Crystal  Space group  Theory  Enthalpy of formation [eV per atom]
Ge7Sn  Cm  r2SCAN  0.03
CaLa2Hg3 intermetallic  P4/mmm  LDA  -0.62